Computed values

Crystal & Space group & Case & Method & Result \\
\hline
rhombohedral NbTe2 (niobium ditelluride) & R3m, no. 160 & - & r2SCAN+rVV10 & electronic density of states near the Fermi level (within about 0.2 eV) 0.913 states/eV per atom; average v_F 2.615 10⁵ m/s \\
orthorhombic ordered Sn0.7Si0.3 & Imm2, no. 44 & (001) in-plane biaxial strain of -2% & PBEsol & electronic density of states near the Fermi level (within about 0.2 eV) 0.500 states/eV per atom; strain energy E_s 3.689 meV atom⁻¹; average in-plane normal stress (+ tensile, − compressive) -1.313 GPa \\